triclinic Sr$_8$Zr$_7$VO$_{24}$ (No. 2) was studied in r2SCAN0, where its density ρ equals 5.49 g cm⁻³ and its decomposition energy (negative if stable) equals 12 meV atom⁻¹.
tetragonal SrAcBi$_6$ (No. 123) was studied in r2SCAN+rVV10, where its density ρ equals 10.16 g cm⁻³, its decomposition energy (negative if stable) equals 21 meV atom⁻¹, its cohesive energy of the solid equals 3.21 eV atom⁻¹ and its Fermi-level density of states equals 0.46 per eV per atom.
chalcopyrite ZnSnAs$_2$ (No. 122) was studied in r2SCAN+rVV10, where its density ρ equals 5.55 g cm⁻³, its decomposition energy (negative if stable) equals -96 meV atom⁻¹ and its cohesive energy of the solid equals 3.05 eV atom⁻¹. Experiment gives it a density of 5.53 g/cm³ (chalcopyrite, pycnometric).
cubic AlSi$_{28}$C$_3$ (No. 217) was studied in DFT (r2SCAN), where its density ρ equals 2.44 g cm⁻³, its decomposition energy (negative if stable) equals 205 meV atom⁻¹, its cohesive energy of the solid equals 4.76 eV atom⁻¹ and its Fermi-level density of states equals 0.14 per eV per atom.